Calculated properties

## SnO2 in the amorphous state, reaction Sn-O + CH3OH → Sn-OCH3 + H-O of one molecule with one Sn-O bond, for cleavage of one 1.92 Å bond selected for a low transition-state energy, where the attacked Sn has 6 O neighbors and the departing O has 2 Sn neighbors, with an Sn–O–Sn angle of 140°
r2SCAN on r2SCAN+rVV10 geometries results
remark: barely checked against measurements; a learned potential made the glass; other bonds change too; probably about 0.2 eV too low, to judge by coupled cluster on molecules; the search is unsure in glasses with a metal; the attacked bond doesn't fully break
energy of the transition state with respect to the separated reactants (free molecule and glass): 1.66 eV

## glassy SiO2 of low density, reaction Si-O + HCl → Si-Cl + H-O of one molecule with one Si-O bond, one bond chosen as representative, 1.63 Å long, coordination 4 O at the attacked Si and 2 Si at the leaving O, angle at that O 127°
PBE0-D3(BJ) on r2SCAN+rVV10 geometries results
remark: barely checked against measurements; the glass is a bond-switching model; probably about 0.2 eV too low, to judge by coupled cluster on molecules
energy of the transition state with respect to the separated reactants (free molecule and glass): 1.60 eV
E_act with respect to the molecule's most favorable state next to the bond: 2.00 eV

## La2Si2O7 in the amorphous state, reaction Si-O + CH3OH → Si-OCH3 + H-O of one molecule with one Si-O bond, one bond chosen as representative, 1.66 Å long, coordination 4 O at the attacked Si and 2 Si at the leaving O, angle at that O 118°
PBE0-D3(BJ) on r2SCAN+rVV10 geometries results
remark: barely checked against measurements; a learned potential made the glass; other bonds change too; probably about 0.2 eV too low, to judge by coupled cluster on molecules; the search is unsure in glasses with a metal
energy of the transition state with respect to the separated reactants (free molecule and glass): 2.46 eV

## amorphous sp²-bonded BN, reaction B-N + H2S → B-SH + H-N of one molecule with one B-N bond, at one 1.51 Å bond picked as typical, with the attacked B bonded to 3 N, and the leaving N to 3 B at angles of 102° and 125° to the bond
PBE0-D3(BJ) on r2SCAN+rVV10 geometries results
remark: barely checked against measurements; the glass is a bond-switching model; probably about 0.2 eV too low, to judge by coupled cluster on molecules; the highest of 3 saddles; a higher saddle may lie on the way
energy of the transition state with respect to the separated reactants (free molecule and glass): 2.79 eV
E_act with respect to the molecule's most favorable state next to the bond: 2.99 eV

## As2Se3 in the amorphous state, reaction Se-Se + H2O → Se-OH + H-Se of one molecule with one Se-Se bond, single 2.36 Å Se–Se bond, a low-TS choice, attacked Se linked to 1 Se and 1 As, leaving Se linked to 1 Se and 1 As at an angle of 99° to the bond
r2SCAN on r2SCAN+rVV10 geometries results
remark: barely checked against measurements; a learned potential made the glass; probably about 0.2 eV too low, to judge by coupled cluster on molecules; a higher saddle may lie on the way
energy of the transition state with respect to the separated reactants (free molecule and glass): 1.41 eV
E_act with respect to the molecule's most favorable state next to the bond: 1.42 eV

## Si(110) capped by a monolayer of H, one on each topmost Si, etch step (*Si)(*SiH)2SiBr + Br(g) → (*SiH)2SiBr2 + *Si• (Br• breaking the Si-Si back bond), 1.25 nm² supercell
RPBE//r2SCAN+rVV10 results
remark: r2SCAN+rVV10 missed its lab check on barriers; a barrierless path may exist; a lower path may exist; semilocal DFT tends to lower or remove radicals' barriers; the etchant has already bound at the start; the saddle may be that of another motion; without the halogen atom's spin-orbit coupling
relative energy of the transition state, with the separated reactants as zero: 0.03 eV

## amorphous Si2N2O with 1.7 × 10¹⁴ NH2/cm², 3.4 × 10¹⁴ OH/cm² and 3.4 × 10¹⁴ NH/cm², etch step (*N)(*O)2Si(NH2) + HCl(g) → (*N)(*O)SiCl(NH2) + *OH (HCl breaking the Si-O back bond), 1.18 nm² slab cell, reaction at the Si with starting bonds of 1.63 and 1.64 Å to O and 1.71 and 1.72 Å to N, of which the 1.63 Å one is cleaved
RPBE//r2SCAN+rVV10 results
remark: r2SCAN+rVV10 missed its lab check on barriers; a higher saddle may lie on the way; its edge-sharing tetrahedra may be unusually reactive; one patch of a glass that a learned potential made; one site of one small amorphous model; the saddle covers only a later part of the step; the surface is metastable, as it has a lower form
transition-state energy minus the sum of the isolated reactant energies: 1.00 eV

## amorphous LaAlO3, reaction Al-O + H2O → Al-OH + H-O of one molecule with one Al-O bond, at one 1.78 Å bond picked as typical, with the attacked Al bonded to 4 O, and the leaving O to 2 Al and 1 La at angles of 114° and 122° to the bond
r2SCAN+rVV10 results
remark: barely checked against measurements; a learned potential made the glass; probably about 0.2 eV too low, to judge by coupled cluster on molecules; the search is unsure in glasses with a metal
energy of the transition state with respect to the separated reactants (free molecule and glass): 1.09 eV

## fluorine-terminated bixbyite-type In2O3(111) with a F surface density of 3.4 nm⁻², ligand transfer F* + HBr → Br* + HF, which hands Br to a top In atom (originally bonded to 3 O and 3 F), 1.78 nm² supercell
RPBE//r2SCAN+rVV10 results
remark: r2SCAN+rVV10 missed its lab check on barriers; a barrierless path may exist
relative energy of the transition state, with the separated reactants as zero: 0.72 eV
E_TS − E_products(ads): 1.17 eV

## borosilicate glass with four B to 15 Si (modelled as Si30B8O72), reaction Si-O + H2 → Si-H + H-O of one molecule with one Si-O bond, at one 1.62 Å bond picked for a low transition state, with the attacked Si bonded to 4 O, and the leaving O to 1 B and 1 Si at an angle of 136° to the bond
rev-vdW-DF2 on r2SCAN+rVV10 geometries results
remark: barely checked against measurements; the glass is a bond-switching model; probably about 0.2 eV too low, to judge by coupled cluster on molecules
energy of the transition state with respect to the separated reactants (free molecule and glass): 2.19 eV
E_act with respect to the molecule's most favorable state next to the bond: 2.32 eV

## Ta3N5 in the amorphous state, reaction Ta-N + NH3 → Ta-NH2 + H-N of one molecule with one Ta-N bond, one typical site with d(Ta–N) = 2.06 Å, CN(attacked Ta) = 5 N, CN(leaving N) = 4 Ta, ∠Ta–N–Ta = 100°, 112° and 134° to this bond
PBE0-D3(BJ) on r2SCAN+rVV10 geometries results
remark: barely checked against measurements; a learned potential made the glass; other bonds change too; probably about 0.2 eV too low, to judge by coupled cluster on molecules; the search is unsure in glasses with a metal; the attacked bond doesn't fully break
energy of the transition state with respect to the separated reactants (free molecule and glass): 2.10 eV

## TiO2 in the amorphous state, reaction Ti-O + H2S → Ti-SH + H-O of one molecule with one Ti-O bond, minimum encountered when sampling such bonds
rev-vdW-DF2 on r2SCAN+rVV10 geometries results
remark: barely checked against measurements; a learned potential made the glass; probably about 0.2 eV too low, to judge by coupled cluster on molecules; the search is unsure in glasses with a metal; the molecule may have easier ways to react; the attacked bond doesn't fully break; includes a lasting rearrangement of the glass
energy of the transition state with respect to the separated reactants (free molecule and glass): 0.85 eV